DFT results

transition-state theory on HSE06-D3(BJ)//r2SCAN+rVV10 gives the reaction N-H* + MoO2Cl2 → N-MoO2Cl* + HCl at a full inhibitor layer of HCOOH (bound by HCOOH + NH2* → CHO2* + NH3; 4.3 per nm²) on amorphous Si3N4 surface with 4.3 NH2 nm⁻² and 4.3 NH nm⁻² (surface cell area 1.16 nm², p = 10 Pa) (remark: not checked against measurements; an unconfirmed saddle; its edge-sharing tetrahedra may be unusually reactive; one patch of a glass that a learned potential made; the separated products may be too high; the slab has a lower form; with estimated vibrations) a log10 of the net rate per site in s⁻¹ at 250 °C, for this reaction in the absence of competing ones of -2.0, a log10 of the net rate per site in s⁻¹ at 400 °C, for this reaction in the absence of competing ones of -1.6 and a log10 of the net rate per site in s⁻¹ at 550 °C, for this reaction in the absence of competing ones of -1.3. transition-state theory on r2SCAN+rVV10 gives the reaction O-H* + HfCp2Me2 → O-Hf(C5H5)2Me* + CH4 (HfCp2Me2 = bis(cyclopentadienyl)dimethylhafnium) at a full inhibitor layer of (dimethylamino)trimethylsilane (bound by SiMe3(NMe2) + H* → SiC3H9* + C2H7N; 2.8 per nm²), less one molecule per cell, on amorphous SiO2 film surface with an areal OH density of 4.1/nm² (surface cell area 1.45 nm², p = 10 Pa) (remark: not checked against measurements; one patch of a glass that a learned potential made; the slab has a lower form; with estimated vibrations) a log10 of the net rate per site in s⁻¹ at 150 °C, for this reaction in the absence of competing ones of -5.6, a log10 of the net rate per site in s⁻¹ at 250 °C, for this reaction in the absence of competing ones of -5.0 and a log10 of the net rate per site in s⁻¹ at 350 °C, for this reaction in the absence of competing ones of -4.5. transition-state theory on rev-vdW-DF2//r2SCAN+rVV10 gives the reaction O-H* + HfCp(NMe2)3 → O-Hf(C5H5)(NMe2)2* + HNMe2 (HfCp(NMe2)3 = (cyclopentadienyl)tris(dimethylamido)hafnium) at a full inhibitor layer of 2,2,6,6-tetramethyl-3,5-heptanedione (enol) (bound by Hthd + OH* → C11H19O2* + H2O; 1.7 per nm²), less one molecule per cell, on amorphous HfO2 film surface with an areal OH density of 6.7/nm² (surface cell area 1.19 nm², p = 10 Pa) (remark: not checked against measurements; one patch of a glass that a learned potential made; with estimated vibrations) a log10 of the net rate per site in s⁻¹ at 150 °C, for this reaction in the absence of competing ones of 1.7, a log10 of the net rate per site in s⁻¹ at 250 °C, for this reaction in the absence of competing ones of 0.5 and a log10 of the net rate per site in s⁻¹ at 350 °C, for this reaction in the absence of competing ones of -0.2. transition-state theory on rev-vdW-DF2//r2SCAN+rVV10 gives the reaction C7H5O* + H2O → benzaldehyde + OH* at a full inhibitor layer of benzaldehyde (bound by benzaldehyde → C7H5O* + ½ H2; 2.0 per nm²) on pristine W(110) (surface cell area 1.48 nm², p = 10 Pa) (remark: r2SCAN+rVV10 missed its lab check on layers' densities and losses; includes a rearrangement of the surface; the loss may only thin the layer) a log10 of the net rate per site in s⁻¹ at 150 °C, for this reaction in the absence of competing ones of -31.3, a log10 of the net rate per site in s⁻¹ at 250 °C, for this reaction in the absence of competing ones of -22.0, a log10 of the net rate per site in s⁻¹ at 350 °C, for this reaction in the absence of competing ones of -17.0 and a log10 of the net rate per site in s⁻¹ at 450 °C, for this reaction in the absence of competing ones of -13.5. transition-state theory on HSE06-D3(BJ)//r2SCAN+rVV10 gives the reaction O-H* + SiCl4 → O-SiCl3* + HCl on amorphous Al2O3 film surface with an areal OH density of 7.2/nm² (surface cell area 1.11 nm², p = 10 Pa) (remark: r2SCAN+rVV10 missed its lab check on sticking probabilities; a higher saddle may lie on the way; includes a surface proton's move; one patch of a glass that a learned potential made; other bonds change too; the slab has a lower form) a log10 of the net rate per site in s⁻¹ at 150 °C, for this reaction in the absence of competing ones of 4.3, a log10 of the net rate per site in s⁻¹ at 250 °C, for this reaction in the absence of competing ones of 4.2, a log10 of the net rate per site in s⁻¹ at 350 °C, for this reaction in the absence of competing ones of 4.2 and a log10 of the net rate per site in s⁻¹ at 450 °C, for this reaction in the absence of competing ones of 4.1. transition-state theory on r2SCAN+rVV10 predicts that the reaction Ru(EtCp)(NC4H4) → Ru(EtCp)* + NC4H4* (Ru(EtCp)(NC4H4) = (ethylcyclopentadienyl)(pyrrolyl)ruthenium) on pristine Ru(0001) (surface cell area 1.01 nm², p = 10 Pa) (remark: this method missed its lab check on sticking probabilities; a higher saddle may lie on the way; crowded by its periodic images; the adsorbed molecule has a nearly broken bond; the product can fall back, so it assumes a further step that takes 1 s) has a log10 of the net rate per site in s⁻¹ at 150 °C, for this reaction in the absence of competing ones of -3.4, a log10 of the net rate per site in s⁻¹ at 250 °C, for this reaction in the absence of competing ones of -2.5, a log10 of the net rate per site in s⁻¹ at 350 °C, for this reaction in the absence of competing ones of -1.9 and a log10 of the net rate per site in s⁻¹ at 450 °C, for this reaction in the absence of competing ones of -1.4. transition-state theory on rev-vdW-DF2//r2SCAN+rVV10 predicts that the reaction Ru(tmm)(CO)3 → Ru(tmm)(CO)2* + CO (Ru(tmm)(CO)3 = tricarbonyl(trimethylenemethane)ruthenium) on amorphous TiO2 film surface with an areal OH density of 4.1/nm² (surface cell area 1.46 nm², p = 10 Pa) (remark: this method missed its lab check on sticking probabilities; a lower path may exist; one patch of a glass that a learned potential made; with estimated vibrations) has a log10 of the net rate per site in s⁻¹ at 150 °C, for this reaction in the absence of competing ones of -14.0, a log10 of the net rate per site in s⁻¹ at 250 °C, for this reaction in the absence of competing ones of -11.5, a log10 of the net rate per site in s⁻¹ at 350 °C, for this reaction in the absence of competing ones of -9.8 and a log10 of the net rate per site in s⁻¹ at 450 °C, for this reaction in the absence of competing ones of -8.5. transition-state theory on optB88-vdW//r2SCAN+rVV10 gives the reaction [C2F3O2]* + MoCl5 → Cl* + [C2F3O2]MoCl4* at a full inhibitor layer of CF3COOH (bound by CF3COOH → C2O2F3* + ½ H2; 5.6 per nm²) on bare TiN(100) surface (surface cell area 1.78 nm², p = 10 Pa) (remark: not checked against measurements; from a constrained structure, not a true saddle; the final products' energy is unknown; with estimated vibrations) a log10 of the net rate per site in s⁻¹ at 250 °C, for this reaction in the absence of competing ones of -37.6, a log10 of the net rate per site in s⁻¹ at 400 °C, for this reaction in the absence of competing ones of -29.7 and a log10 of the net rate per site in s⁻¹ at 550 °C, for this reaction in the absence of competing ones of -24.7. transition-state theory on rev-vdW-DF2//r2SCAN+rVV10 gives the reaction [C4H9S]* + HfCp2Cl2 → Cl* + [C4H9S]Hf(C5H5)2Cl (HfCp2Cl2 = dichlorobis(cyclopentadienyl)hafnium) at a full inhibitor layer of butanethiol (bound by BuSH → C4H9S* + ½ H2; 6.1 per nm²), less one molecule per cell, on pristine Cu(111) (surface cell area 1.48 nm², p = 10 Pa) (remark: not checked against measurements; an inhibitor lifts off the surface, over an unknown barrier; from a constrained structure, not a true saddle; the final products' energy is unknown; with estimated vibrations) a log10 of the net rate per site in s⁻¹ at 150 °C, for this reaction in the absence of competing ones of -35.7, a log10 of the net rate per site in s⁻¹ at 250 °C, for this reaction in the absence of competing ones of -29.1 and a log10 of the net rate per site in s⁻¹ at 350 °C, for this reaction in the absence of competing ones of -24.6.